First-principles data

Within r²SCAN, an In atom (bonded to 6 O at 2.10 to 2.57 Å) in non-crystalline In-Zn oxide of metal composition In:Zn = 1:3 (pristine structure from quench run 1) (remark: such values missed their lab check, which had only other elements; a learned potential made the glass) is found to have a QCC C_Q for In-115 of 246 MHz and a η (EFG) of 0.41. An In atom (bonded to 4 O; to 5 O without the defect; 2.89 Å from the defect) at interstitial H (charge -1; as a hydroxyl; nearest metals Zn at 2.4 Å, Zn at 2.4 Å, Ga at 2.5 Å, In at 2.9 Å and Ga at 2.9 Å) in amorphous InGaZnO4 of low density (5.53 g/cm³) was studied in r²SCAN (remark: such values missed their lab check, which had only other elements; a learned potential made the glass; metals trap two of the electrons, and in HSE06 such forms are almost never as stable as charge +1; includes a lasting rearrangement of the glass), where its QCC C_Q for In-115 equals 289 MHz and its η (EFG) equals 0.42. An In atom (bonded to 5 O at 2.05 to 2.20 Å) in amorphous In-Ga-Zn oxide (In:Ga:Zn = 1:1:2) (defect-free, quenched sample 1) was studied in r2SCAN with semicore states (remark: such values missed their lab check, which had only other elements; a learned potential made the glass), where its QCC C_Q for In-115 equals 110 MHz. An In atom (bonded to 5 O at 2.07 to 2.23 Å) (the higher in coupling of 2 such) in non-crystalline In-Ga oxide of metal composition In:Ga = 1:1 (pristine structure from quench run 3) was studied in r²SCAN (remark: such values missed their lab check, which had only other elements; a learned potential made the glass), where its QCC C_Q for In-115 equals 331 MHz and its η (EFG) equals 0.48. Within r2SCAN with semicore states, an In atom (bonded to 7 O at 2.11 to 2.60 Å) in non-crystalline In-Ga oxide of metal composition In:Ga = 3:1 (pristine structure from quench run 1) (remark: such values missed their lab check, which had only other elements; a learned potential made the glass) is found to have a QCC C_Q for In-115 of -174 MHz. Within LAK on r2SCAN geometries, an In atom (bonded to 6 O; to 5 O without the defect; 3.10 Å from the defect) at interstitial H (charge -1; as H on metal; nearest metals In at 1.7 Å, In at 2.0 Å, In at 3.0 Å, In at 3.1 Å and In at 3.1 Å) in a-In2O3 (remark: such values missed their lab check, which had only other elements; a learned potential made the glass; usually not the lowest form at this charge; includes a lasting rearrangement of the glass) is found to have a QCC C_Q for In-115 of 345 MHz. An In atom (bonded to 6 O; 2.77 Å from the defect) at an O vacancy holding two H (charge +2; as one H on metal and a hydroxyl; the missing O was bonded to 1 In, 1 Ga and 1 Zn; nearest metals Ga at 1.8 Å, Zn at 2.1 Å, In at 2.1 Å, Ga at 3.0 Å and Zn at 3.6 Å) in amorphous phase of In-Ga-Zn-O with 2:1:1 cation stoichiometry was studied in r²SCAN (remark: such values missed their lab check, which had only other elements; a learned potential made the glass; includes a lasting rearrangement of the glass; the sign means little, as η is near 1), where its QCC C_Q for In-115 equals -148 MHz and its η (EFG) equals 0.98. An In atom (bonded to 6 O at 2.07 to 2.63 Å) in amorphous phase of In-Ga-Zn-O with 10:1:1 cation stoichiometry (pristine structure from quench run 3) was studied in r2SCAN with semicore states (remark: such values missed their lab check, which had only other elements; a learned potential made the glass; the sign means little, as η is near 1), where its QCC C_Q for In-115 equals 284 MHz. An In atom (bonded to 5 O at 2.11 to 2.27 Å) in amorphous phase of In-Ga-Zn-O with 3:1:1 cation stoichiometry (pristine structure from quench run 1) was studied in r2SCAN with semicore states (remark: such values missed their lab check, which had only other elements; a learned potential made the glass), where its QCC C_Q for In-115 equals -126 MHz. Within HSE06 on r2SCAN geometries, an In atom (neighbours O at 2.10, 2.12, 2.13 and 2.19 Å; H at 1.81 Å; nearest metal Zn at 3.11 Å; 1.81 Å from the defect) at interstitial H (charge -1; as H on metal; nearest metals In at 1.8 Å, Ga at 1.9 Å, Zn at 3.3 Å, In at 3.4 Å and In at 3.4 Å) in amorphous phase of In-Ga-Zn-O with 2:2:1 cation stoichiometry (remark: such values missed their lab check, which had only other elements; a learned potential made the glass; usually not the lowest form at this charge; includes a lasting rearrangement of the glass; the sign means little, as η is near 1) is found to have a QCC C_Q for In-115 of -70 MHz and a η (EFG) of 0.91. An In atom (bonded to 4 O; to 5 O without the defect; 3.72 Å from the defect) at interstitial H (charge -1; as H on metal; nearest metals Ga at 1.7 Å, Ga at 1.8 Å, In at 2.7 Å, Zn at 3.0 Å and Ga at 3.3 Å) in amorphous phase of In-Ga-Zn-O with 2:1:2 cation stoichiometry was studied in r²SCAN (remark: such values missed their lab check, which had only other elements; a learned potential made the glass; usually not the lowest form at this charge), where its QCC C_Q for In-115 equals -189 MHz and its η (EFG) equals 0.37. An In atom (bonded to 6 O at 2.17 to 2.28 Å) in amorphous phase of In-Ga-Zn-O with 3:1:2 cation stoichiometry (pristine structure from quench run 7) was studied in r²SCAN (remark: such values missed their lab check, which had only other elements; a learned potential made the glass), where its QCC C_Q for In-115 equals -69 MHz and its η (EFG) equals 0.87. An In atom (bonded to 6 O; 2.16 Å from the defect) at an O vacancy (charge +2; the missing O was bonded to 4 In; nearest metals In at 2.2 Å, In at 2.4 Å, In at 2.4 Å, In at 2.4 Å and Zn at 3.6 Å) in amorphous phase of In-Ga-Zn-O with 5:1:3 cation stoichiometry was studied in LAK on r2SCAN geometries (remark: such values missed their lab check, which had only other elements; a learned potential made the glass), where its QCC C_Q for In-115 equals 179 MHz. Within HSE06 on r2SCAN geometries, an In atom (bonded to 5 O; to 6 O without the defect; 2.97 Å from the defect) at interstitial H (charge -1; as H on metal; nearest metals Ga at 1.5 Å, In at 3.0 Å, In at 3.0 Å, Ga at 3.1 Å and Ga at 3.2 Å) in non-crystalline In-Ga oxide of metal composition In:Ga = 1:2 (remark: such values missed their lab check, which had only other elements; a learned potential made the glass; usually not the lowest form at this charge) is found to have a QCC C_Q for In-115 of -325 MHz.